{"compound": "TS1 for Si–N bond cleavage in Si(NH2)3–NH2 (silicon nitride cluster model) by HF2⁻ in water", "system": "2 further explicit waters, etchant at 1 mol/L, associative path; at this point: Si-F forms", "method": "ωB97M-V/SMD//B3LYP-D4", "WBI of the Si–N bond to the leaving group": 0.84, "IAO net charge q(Si) of the central atom [e]": 1.74, "net atomic charge of the leaving N from IAO population analysis [e]": -1.04, "Wiberg bond order (WBO) of the forming silicon–fluorine bond": 0.17}
{"compound": "earliest intermediate in H3O⁺-mediated aqueous hydrolysis of the Si-N linkage of the silicon nitride cluster model SiF3-N(SiH3)2", "system": "6 further explicit waters, etchant at 1 mol/L, associative path; at this point: adduct", "method": "ωB97M-V/SMD//B3LYP-D4", "WBI of the Si–N bond to the leaving group": 0.77, "IAO net charge q(Si) of the central atom [e]": 1.96, "net atomic charge of the leaving N from IAO population analysis [e]": -1.33, "Si-O Wiberg bond order (new bond)": 0.57}
{"compound": "the first intermediate in the aqueous cleavage of the Si-N bond of SiF3-NHCH3 (a cluster model of SiCN) by water (helped by H3PO4)", "system": "3 further explicit waters, etchant at 1 mol/L, associative path; at this point: adduct", "method": "ωB97M-V/SMD//B3LYP-D4", "WBI of the Si–N bond to the leaving group": 0.84, "IAO net charge q(Si) of the central atom [e]": 1.94, "net atomic charge of the leaving N from IAO population analysis [e]": -0.87, "Si-O Wiberg bond order (new bond)": 0.56}
{"compound": "first transition state in the aqueous cleavage of the Si-N bond of Si(CH3)(NH2)2-NHSiH3 (a cluster model of SiCN) by F⁻ with NH4⁺", "system": "3 further explicit waters, etchant at 1 mol/L, its parts already together, associative path; at this point: Si-F forms", "method": "ωB97M-V/SMD//B3LYP-D4", "WBI of the Si–N bond to the leaving group": 0.83, "IAO net charge q(Si) of the central atom [e]": 1.67, "net atomic charge of the leaving N from IAO population analysis [e]": -1.16, "Wiberg bond order (WBO) of the forming silicon–fluorine bond": 0.17}